Within SevenNet-l3i5+D3(BJ) (machine-learned potential), AuAsP₂S₇ in C2 is found to have a K0 of 25 GPa. YGa3 in Pm-3m was studied in PET-OMat-S (machine-learned potential), where its K0 equals 60 GPa. Within DFT (r2SCAN), face-centered cubic silver is found to have a K0 of 104 GPa. Experiment gives Ag (Fm-3m) a bulk modulus of 100.7 GPa (298 K, isothermal). Within SevenNet-l3i5 (machine-learned potential), cadmium sulfide (CdS) in P6₃mc (same cell size and shape as CdSe) is found to have a K0 of 28 GPa. Experimentally, unstrained CdS (hexagonal, P63mc) has a bulk modulus of 59 GPa (293 K, polycrystal average from single-crystal data).